We ran LDA on Ge5Si in Imm2 and found that its volume is 21.4 Å³ per atom.

We ran PBE+D3(BJ) on monoclinic SnVSe4 in No. 10 and found that its volume is 22.4 Å³ per atom.